cubic ZrPbO3 by SCAN+rVV10 => optical absorption threshold at 10 per micron 3.506 eV, reflectivity R(λ = 589 nm) 20.96 %, refractive index at 589 nm 2.689, 589 nm extinction coefficient 0.000, refractive index at 193 nm 2.410, 193 nm extinction coefficient 2.113; vs experimental value: ZrPbO3 (Pbam): refractive index 2.18 (at 589 nm, middle principal value)